First-principles data

## loss of one H atom from adsorbed CH₃CHI to the Cu(111) surface, leaving CH₂CHI* and H*
harmonic transition-state theory on rev-vdW-DF2 results
remark: this method missed its lab check on barriers; only an estimate, as no saddle converged; further bonds break past the saddle
200 °C forward rate constant, log10(k/s⁻¹): -0.3
300 °C forward rate constant, log10(k/s⁻¹): 2.0
400 °C forward rate constant, log10(k/s⁻¹): 3.6
log10 of the site-normalized backward rate constant in s⁻¹ at unit coverages, 300 °C: 5.9

## the reaction CH3CHCH2* → CH2CHCH2* + H* on Al-terminated NiAl(100)
r2SCAN+rVV10//rev-vdW-DF2 results
remark: the same calculation in rev-vdW-DF2 missed its lab check
activation barrier relative to the adsorbed reactant: 0.95 eV
transition-state energy relative to the gas-phase reactant: -0.86 eV

## cubic diamond (carbon), Sn(C)-V(C) pair, net spin 2 μB at charge 0 and 1 μB at charge -1
DFT-HSE06 results
remark: such values missed their lab check
reorganisation energy λ for q = 0, starting at the q = -1 equilibrium geometry: 0.04 eV
dimensionless Huang–Rhys coupling constant S for the defect relaxing in charge state 0 from its charge -1 geometry: 0.41
effective mode energy in charge state 0, one-dimensional 0/-1 configuration coordinate: 102 meV
reorganisation energy λ for q = -1, starting at the q = 0 equilibrium geometry: 0.04 eV
dimensionless Huang–Rhys coupling constant S for the defect relaxing in charge state -1 from its charge 0 geometry: 0.40
effective mode energy in charge state -1, one-dimensional 0/-1 configuration coordinate: 102 meV

## cobalt (P6₃/mmc), (0001) cleavage with F occupying interstitial sites on the fracture plane, 4.78 F per nm² or 1 per 4 primitive cells of the plane, neutral cell, cut between atomic planes 1.98 Å apart
DFT-PBEsol results
remark: not checked against measurements
change in relaxed work of separation per F atom (bulk-to-surface segregation energy, negative if embrittling): -5.09 eV
relative shift of the relaxed separation work from the pure-crystal value: -76.9 %
relaxed work of separation W_sep (both surfaces combined): 1.172 J m-2

## amorphous In-Ga-Zn-O (In:Ga:Zn = 4:1:1), In atom (bonded to 6 O; 3.91 Å from the defect) at interstitial H (charge -1; as a hydroxyl; nearest metals Ga at 2.5 Å, Ga at 2.5 Å, In at 2.6 Å, In at 2.7 Å and In at 2.8 Å)
LAK on r2SCAN geometries results
remark: such values missed their lab check, which had only other elements; a learned potential made the glass; the structure isn't a minimum in HSE06; metals trap two of the electrons, and in HSE06 such forms are almost never as stable as charge +1
QCC C_Q for In-115: -162 MHz

## reaction Ru(C6H6)(tmm)* → Ru(tmm)* + C6H6* on Ru(0001) precovered with 7.5 NH per nm², 1.59 nm² cell, tmm: trimethylenemethane
RPBE//rev-vdW-DF2 results
remark: the layer has a lower arrangement that the search missed; the path may rise further; only an estimate, as no saddle converged; the reactant is unbound in this method, so this means little
activation barrier relative to the adsorbed reactant: 0.89 eV

## germanium (100) surface, initially bare with p(2×2) buckled dimers, with 12.5 × 10¹⁴ S atoms/cm² adsorbed, reaction 1/2 S2(g) → S(surface), 1.28 nm² cell
HSE06//r2SCAN+rVV10 results
remark: r2SCAN+rVV10 missed its lab check on metals; a rebuilt layer, which a real surface needn't reach
mean ΔE_rxn from zero up to this coverage: -1.43 eV
coverage-averaged reaction energy, 9.4 nm⁻² → this coverage: -1.16 eV

## reaction ScCp2Cl* → Sc(cyclo[CCHCHCHCH])CpCl* + H* on Al/Sc-terminated Al3Sc(111) precovered with 10.3 H per nm², 2.03 nm² cell
RPBE//rev-vdW-DF2 results
remark: the reactant is unbound in this method, so this means little
activation barrier relative to the adsorbed reactant: 1.58 eV

## 4H-silicon carbide (P6₃mc), Be(Si)-P(C) pair, 4H polytype, charge 0, spin 1/2, on the hexagonal site of Si and the quasi-cubic site of C, about C1 symmetry, nucleus: P with 1 Be at 2.12 Å and 3 Si at 2.16 to 2.17 Å, part of the defect and with the most spin
DFT-HSE06 results
remark: the isotropic part lacks core polarization
isotropic hfcc a(³¹P): 440 MHz
dipolar ³¹P hyperfine coupling T (A∥ = A_iso + 2T): 113 MHz

## monoclinic zirconia (P2₁/c), Ga(Zr)-Hf(Zr) pair, charge 0, spin 1/2, about C1 symmetry, nucleus: Zr with 7 O at 2.05 to 2.29 Å, 2.29 Å from the atom with the most spin
DD-PBE0 on HSE06 geometries results
remark: a lower, rearranged state exists; the isotropic part is numerically unsure by about 3 MHz; the isotropic part lacks core polarization
⁹¹Zr Fermi contact term A_iso: 8.70 MHz

## Q³ α-cristobalite SiO₂(101) surface (4.9 SiOH nm⁻²), band of the O-H stretch of OH bonded to Si (one mode per cell) at the reacting site after the step O-HfCl3* + tBuOH → O-HfCl2(OtBu)* + HCl (earlier: HfCl4 binds at O-H and loses Cl as HCl), 1.6 nm² cell
DFT-PBEsol results
remark: not checked against measurements; the product may have lower forms; rough, from few k-points
absolute IR intensity A per cell (E ∥ surface, both directions summed): 440 km/mol

## non-crystalline SiO₂ with 1 mol of OH per 6 mol of Si (simulation cell Si₃₆O₇₅H₆), reaction Si-OH + HBr → Si-Br + H2O of one molecule with one Si-OH bond, at one 1.61 Å bond picked for a low transition state, with the attacked Si bonded to 4 O, and the leaving O to 1 H and 1 Si at an angle of 125° to the bond
transition-state theory on r2SCAN+rVV10 results
remark: not checked against measurements; the glass is a bond-switching model; the highest of 2 saddles; no tunnelling or back reaction
log10 of the pre-exponential factor in s⁻¹ at 25 °C, including the zero-point contribution: 10.1
log10 of the first-order rate constant in s⁻¹ at 400 °C for a molecule adjacent to the bond: 5.2
log10 of the rate in s⁻¹, normalized per bond, at the equilibrium gas loading for 1 bar and 400 °C: -0.9
log10 of the pre-exponential factor in s⁻¹ at 400 °C, including the zero-point contribution: 11.1
log10 of the first-order rate constant in s⁻¹ at 900 °C for a molecule adjacent to the bond: 8.0
log10 of the rate in s⁻¹, normalized per bond, at the equilibrium gas loading for 1 bar and 900 °C: 1.6

## trinickel silicide (Pm3̄m), Mo(Ni), rich limits set by the pure elements or spontaneous vacancies, ignoring other compounds
optB86b-vdW on r2SCAN geometries results
remark: not checked against measurements
solution energy of Mo under Ni-rich conditions, relative to bulk Mo: 1.60 eV
solution energy of Mo under Si-rich conditions, relative to bulk Mo: 1.00 eV

## vitreous SrTiO₃, reaction Sr-O + H2 → Sr-H + H-O of one molecule with one Sr-O bond, at one 2.55 Å bond picked for a low transition state, with the attacked Sr bonded to 8 O, and the leaving O to 2 Ti and 2 Sr at angles of 99°, 118° and 155° to the bond
PBE0-D3(BJ) on r2SCAN+rVV10 geometries results
remark: a learned potential made the glass
computed Eg(Γ) before the molecule arrives: 5.65 eV
computed Γ–Γ gap of the periodic cell at the reactant-complex geometry: 5.64 eV

## amorphous oxide of In and Zn in the atomic ratio 1:2, Zn atom (bonded to 4 O at 1.94 to 2.03 Å), defect-free, quenched sample 6
DFT-r2SCAN results
remark: such values missed their lab check; a learned potential made the glass
QCC C_Q for Zn-67: 15.9 MHz
quadrupole asymmetry parameter η: 0.84

## molybdenum monocarbide (P6̄m2), Mg(Mo)
PBEsol on r2SCAN geometries results
remark: not checked against measurements
Mg impurity formation energy, referenced to bulk Mg and bulk Mo: 3.72 eV